| Compound | Space group | Case | Functional | Remark | Result |
|---|---|---|---|---|---|
| hydrogen interstitial (H_i) in amorphous InGaZnO4 | - | 168-atom supercell, sample 1 | HISS | a learned potential made the glass; not checked against measurements | transition level below conduction band (+1/-1, between each charge's most stable site, counting only the hydride at -1) -0.51 eV; transition level below conduction band (+1/-1, between each charge's most stable site) -0.26 eV |
| gas-phase dissociative ionization e⁻ + TMCTS → C3H13O4Si4 (SMILES C[SiH]1O[SiH]O[SiH](C)O[SiH](C)O1) + CH3⁺ + 2 e⁻ | - | parent molecule: 2,4,6,8-tetramethylcyclotetrasiloxane | B2GP-PLYP-D3(BJ)//ωB97X-D3(BJ) | not checked against measurements | thermochemical threshold energy at 0 K 13.74 eV |
| N-doped 4H-SiC (P6₃mc, 0.781% of C sites substituted, 3.8×10²⁰ cm⁻³) | - | periodic supercell, dopant charge state q = 0, h site next to 4 Si, undoped r2SCAN cell parameters, site point group 3m, SOC not included | DFT-r2SCAN | the same calculation in HSE06 missed its lab check; another form is close in energy, and other methods may prefer it | theoretical change in the band gap (undoped host with as many electrons in jellium) -0.003 eV; optical effective mass (undoped host with as many electrons in jellium) 0.407 m_e; unscreened plasma energy (undoped host with as many electrons in jellium) 1.13 eV |
| zinc | P63/mmc, #194 | slip by 1/3[-12-10] on (10-11) | LDA on r²SCAN geometries | not checked against measurements | unstable stacking fault energy (also relaxed sideways) 520 mJ/m² |
| the reaction C2H6* → C2H5* + H* on Si/Ti-terminated Ti5Si3(0001) | - | - | r²SCAN+rVV10//rev-vdW-DF2 | the same calculation in rev-vdW-DF2 missed its lab check; run without spin, with rev-vdW-DF2's change with spin added; the program warned about an electronic state | activation barrier from the adsorbed reactant 0.34 eV; energy of the transition state relative to the gas-phase reactant -0.08 eV |
| solution-phase reaction HF + In(OH)2(OInF2(H2O))(H2O) → InF3(H2O) + In(OH)3(H2O) (H2O solvent) | - | undissociated species, c = 1 mol/L, pure H2O as implicit solvent only | ωB97M-V/C-PCM//B3LYP-D4 | checked against only a few measurements | Gibbs energy of reaction at 25 °C 17.5 kJ/mol |
| (101) face of alpha-cristobalite SiO2 carrying 4.9 hydroxyls per square nanometre as single silanols | - | C atom (in C8H21HfN2; bonded to 3 H and C; one of 4 alike) of the adsorbed product of the step O-Hf(NEt2)3* → O-HfH(NEt2)2* + EtN=CHMe (earlier: Hf(NEt2)4 binds at O-H and loses NEt2 as HNEt2), areal coverage of 0.61 per square nanometer | r²SCAN on r²SCAN+rVV10 geometries | the product may have lower forms | Bader charge of C (ground state) -0.01 e; Bader charge of C (with the core hole, counting its charge) -1.09 e; adsorbate's gain of Bader electrons with the core hole (which overstates the charge transfer) 0.09; range of the initial-state C 1s shifts over the like atoms (highest less lowest) 0.46 eV |
| wurtzite Al0.75Sc0.25N with Zn on 4.17% of the cation sites and Hf on 4.17% of the cation sites | - | stress-free, one quasi-random Al32Sc12Hf2Zn2N48 cell, single domain | r²SCAN+rVV10 | this method missed its lab check | piezoelectric constant d33 17.5 pm/V; piezoelectric constant d31 -6.5 pm/V; piezoelectric constant d15 -2.9 pm/V; piezoelectric constant d33,f of a clamped film (along c) 10.10 pm/V |
| polar orthorhombic (Pca21) Hf0.5Zr0.5O2 | - | (001) growth plane, -3% biaxial strain, disorder represented by a single quasi-random Hf16Zr16O64 supercell | DFT-r2SCAN | not checked against measurements | lattice constant a 5.109 Å; lattice constant b 4.899 Å; lattice constant c 5.182 Å |
| 4H-silicon carbide | - | Ti(Si)–H(i), 4H polytype, charge +1, Cs symmetry, atom: the defect's H, with 1 C and 1 Ti as neighbours | DFT-r2SCAN | - | on-site force constant (stiffest axis, with all other atoms held) 37.1 eV/Å²; on-site force constant (middle axis, with all other atoms held) 1.36 eV/Å²; on-site force constant (softest axis, with all other atoms held) 1.00 eV/Å²; harmonic zero-point energy with H less that with D 75 meV |
| Al(CH3CH(CH2)CH3)3I adsorbed on Al-terminated γ-TiAl(110) | - | - | rev-vdW-DF2 | this method missed its lab check | formation energy (against Al(s), CH4(g), HI(g) and H2(g)) 5.20 eV |
| the gas-phase reaction WO2HI → WO2 + HI | - | - | transition-state theory on PBE0-D3(BJ) | not checked against measurements; the saddle lies below the separated products | log10 of the high-pressure rate constant in s⁻¹ (200 °C) -24.1; log10 of the high-pressure rate constant in s⁻¹ (300 °C) -17.0; log10 of the high-pressure rate constant in s⁻¹ (400 °C) -12.0 |
| gaseous CoMe(CO)2⁻ | - | doublet, anion of: dicarbonyl(methyl)cobalt | ωB97X-D3(BJ) | - | shortest Co-C distance (center to ligand) 1.767 Å; longest Co-C distance (center to ligand) 2.042 Å; smallest C-Co-C angle 95 degrees; largest C-Co-C angle 135 degrees |
| Al in place of Zr paired with a vacancy of O at the 180° domain wall on (100) in polar orthorhombic (Pca21) ZrO2 | - | with the tetragonal pattern kept and the polar layers in register, charge +1, defect at (0, 0, 0) and (0.25, -0.25, 0.25) of the non-polar parent's cell, 3-fold O site, one defect per 51 Å² of wall | LDA on r²SCAN+rVV10 geometries | not checked against measurements; the defect partly reverses its neighbours; uncorrected for its images' field, which can attract the wall | size of its energy difference between the two domains 0.315 eV |
| C dangling bond (backed by three Si) with added NH2 near the interface of SiO2 on the polar faces of 4H-SiC | - | C-face (000-1) 4H-SiC under study at interface 2 with SiO2, defect depth 0.9 Å in the 4H-SiC | HISS | one site in one model; a lower structure may be missing; the same calculation in HSE06 missed its lab check | transition level above valence band of 4H-SiC (+1/0) 0.80 eV |
| the reaction cyclo[CH(SiI2)CHCHCHCH]* → (Cp)* + SiI2* on Si-terminated NbSi2(10-12) | - | - | rev-vdW-DF2 | further bonds break past the saddle | Si-C distance in the transition state (breaking bond) 2.47 Å; magnitude of the transition state's imaginary frequency (rigid slab) 208 cm-1; net Bader charge on the adsorbate in the transition state -0.93 e; zero-point correction to the forward barrier -0.04 eV |
| GaCl3 adsorbed on hydroxylated β-Ga2O3(010), with 5.8 terminal OH and 5.8 bridging OH per nm² | - | coverage 0.73 per nm², intact | rev-vdW-DF2//r²SCAN+rVV10 | not checked against measurements; counts from the monomer, though the vapour can be largely dimers | adsorption energy (negative if bound) -1.68 eV |
| amorphous Ga-Zn oxide (Ga:Zn = 1:2) | - | O atom (bonded to 1 Ga and 3 Zn; to 1 Ga and 2 Zn without the defect; 3.94 Å from the defect) at an O vacancy (charge +2; the missing O was bonded to 4 Zn; nearest metals Zn at 2.1 Å, Zn at 2.4 Å, Zn at 2.5 Å, Zn at 2.9 Å and Ga at 3.0 Å) | DFT-r2SCAN | not checked against measurements; a learned potential made the glass; includes a lasting rearrangement of the glass; without the cell's charged background, about 0.2 eV higher per unit of positive charge; with the core hole its sign may differ | initial-state O 1s binding-energy shift (relative to its element's mean in the defect-free film) -0.08 eV; initial-state O 1s binding-energy shift (relative to the same atom without the defect) 0.35 eV |
| gaseous PhCOOH⁻ | - | doublet, anion of: benzoic acid | ωB97X-D3(BJ) | - | longest C-H bond length 1.098 Å |
| gaseous Zr(MeCp)2 | - | name: bis(methylcyclopentadienyl)zirconium | ωB97X-D3(BJ) | - | zero-point energy 6.105 eV |
| product complex for the gas-phase ligand-exchange reaction VOCl3 + Al(CH3)3 → VO(CH3)Cl2 + Al(CH3)2Cl | - | spin multiplicity 1 | ωB97X-D3(BJ) | - | entropy at 298 K and 1 bar relative to the separated reactants -159.7 J/(mol K); O-Al distance (additional bond between the two reactants) 2.01 Å; O-Al Mayer bond order (additional bond between the two reactants) 0.38; total Hirshfeld charge on the first reactant's atoms -0.12 e |
| interstitial C inside the layer in free-standing monolayer 1T-PtSe2 | - | - | rev-vdW-DF2 | the same atoms are lower as another defect; not checked against measurements | formation energy when neutral (from graphite) 3.72 eV |
| the product complex of the gas-phase ligand exchange Ta(CH3)3Cl2 + AlH3 → TaH(CH3)3Cl + AlH2Cl | - | singlet | r²SCAN-D4//ωB97X-D3(BJ) | not checked against measurements | enthalpy at 298 K relative to the separated reactants -113.1 kJ/mol |
| clean germanium (001) surface with a 2×1 reconstruction | - | reaction GeCl4(g) → GeCl3* + Cl* (dissociative adsorption; the two halves go to facing atoms of two dimer rows) at whichever two nearby dimer atoms give the lowest path (bare Ge and bare Ge), 2.56 nm² supercell | r²SCAN+rVV10 | - | length of the new Ge-Ge bond in the product 2.47 Å; length of the new Cl-Ge bond in the product 2.22 Å |